| crystal | symmetry | method | result |
|---|---|---|---|
| tetragonal Ni7ScCa2P3 | I-4m2 | r2SCAN | PDOS(EF) of calcium 3d orbitals per eV per atom of Ca 0.20; PDOS(EF) of scandium 3d orbitals per eV per atom of Sc 0.17; PDOS(EF) of nickel 3d orbitals per eV per atom of Ni 0.58; PDOS(EF) of phosphorus 3p orbitals per eV per atom of P 0.38 |
| monoclinic Pd2NbTe3 | P21/m | r²SCAN+rVV10 | PDOS(EF) of palladium 4d orbitals per eV per atom of Pd 0.36; PDOS(EF) of niobium 4d orbitals per eV per atom of Nb 0.56; PDOS(EF) of tellurium 5s orbitals per eV per atom of Te 0.009; PDOS(EF) of tellurium 5p orbitals per eV per atom of Te 0.46 |
| hexagonal ZrHf2B6 | P6/mmm | r2SCAN | PDOS(EF) of hafnium 5d orbitals per eV per atom of Hf 0.18; PDOS(EF) of zirconium 4d orbitals per eV per atom of Zr 0.22; PDOS(EF) of boron 2p orbitals per eV per atom of B 0.035 |
| tetragonal Ga3TaZr4 | I4/mcm | r2SCAN | PDOS(EF) of zirconium 4d orbitals per eV per atom of Zr 0.90; PDOS(EF) of tantalum 5d orbitals per eV per atom of Ta 0.71; PDOS(EF) of gallium 4s orbitals per eV per atom of Ga 0.012; PDOS(EF) of gallium 4p orbitals per eV per atom of Ga 0.20 |
| monoclinic RuCaGe2 | P21/m | r2SCAN | PDOS(EF) of calcium 3d orbitals per eV per atom of Ca 0.30; PDOS(EF) of ruthenium 4d orbitals per eV per atom of Ru 0.69; PDOS(EF) of germanium 4s orbitals per eV per atom of Ge 0.039; PDOS(EF) of germanium 4p orbitals per eV per atom of Ge 0.24 |
| Ti3In | Pm-3n | r2SCAN | PDOS(EF) of titanium 3d orbitals per eV per atom of Ti 1.30; PDOS(EF) of indium 5s orbitals per eV per atom of In 0.015; PDOS(EF) of indium 5p orbitals per eV per atom of In 0.29 |
| Pt2Bi3Te | P-3m1 | r²SCAN+rVV10 | PDOS(EF) of platinum 5d orbitals per eV per atom of Pt 0.17; PDOS(EF) of bismuth 6s orbitals per eV per atom of Bi 0.027; PDOS(EF) of bismuth 6p orbitals per eV per atom of Bi 0.60; PDOS(EF) of tellurium 5s orbitals per eV per atom of Te 0.025; PDOS(EF) of tellurium 5p orbitals per eV per atom of Te 0.19 |
| monoclinic Sc4Te5Se | C2/m | r²SCAN+rVV10 | PDOS(EF) of scandium 3d orbitals per eV per atom of Sc 0.13; PDOS(EF) of tellurium 5s orbitals per eV per atom of Te 0.002; PDOS(EF) of tellurium 5p orbitals per eV per atom of Te 0.21; PDOS(EF) of selenium 4p orbitals per eV per atom of Se 0.033 |
| V6PtGa | Amm2 | r2SCAN | PDOS(EF) of vanadium 3d orbitals per eV per atom of V 0.87; PDOS(EF) of platinum 5d orbitals per eV per atom of Pt 0.51; PDOS(EF) of gallium 4s orbitals per eV per atom of Ga 0.025; PDOS(EF) of gallium 4p orbitals per eV per atom of Ga 0.18 |
| tetragonal Co4HfB4 | P42/n | r2SCAN | PDOS(EF) of hafnium 5d orbitals per eV per atom of Hf 0.24; PDOS(EF) of cobalt 3d orbitals per eV per atom of Co 0.29; PDOS(EF) of boron 2p orbitals per eV per atom of B 0.086 |
| Ti3Fe5As4 | Pm | r2SCAN | PDOS(EF) of titanium 3d orbitals per eV per atom of Ti 0.69; PDOS(EF) of iron 3d orbitals per eV per atom of Fe 0.48; PDOS(EF) of arsenic 4s orbitals per eV per atom of As 0.007; PDOS(EF) of arsenic 4p orbitals per eV per atom of As 0.058 |
| tetragonal Sn3Ni12Fe | P4/mmm | r2SCAN | PDOS(EF) of iron 3d orbitals per eV per atom of Fe 0.11; PDOS(EF) of nickel 3d orbitals per eV per atom of Ni 0.52; PDOS(EF) of tin 5s orbitals per eV per atom of Sn 0.032; PDOS(EF) of tin 5p orbitals per eV per atom of Sn 0.13 |
| tetragonal Zn3Rh4Y | P4/mmm | r2SCAN | PDOS(EF) of yttrium 4d orbitals per eV per atom of Y 0.32; PDOS(EF) of rhodium 4d orbitals per eV per atom of Rh 0.60; PDOS(EF) of zinc 3d orbitals per eV per atom of Zn 0.015 |
| monoclinic Sn4AuPd2 | C2/m | r2SCAN | PDOS(EF) of palladium 4d orbitals per eV per atom of Pd 0.18; PDOS(EF) of gold 5d orbitals per eV per atom of Au 0.082; PDOS(EF) of tin 5s orbitals per eV per atom of Sn 0.075; PDOS(EF) of tin 5p orbitals per eV per atom of Sn 0.37 |
| orthorhombic BiBa7Se5 | Cmcm | r²SCAN+rVV10 | PDOS(EF) of barium 5d orbitals per eV per atom of Ba 0.18; PDOS(EF) of bismuth 6s orbitals per eV per atom of Bi 0.004; PDOS(EF) of bismuth 6p orbitals per eV per atom of Bi 0.057; PDOS(EF) of selenium 4p orbitals per eV per atom of Se 0.011 |
| tetragonal Pd2YCa | P4/mmm | r2SCAN | PDOS(EF) of calcium 3d orbitals per eV per atom of Ca 0.31; PDOS(EF) of yttrium 4d orbitals per eV per atom of Y 0.75; PDOS(EF) of palladium 4d orbitals per eV per atom of Pd 0.12 |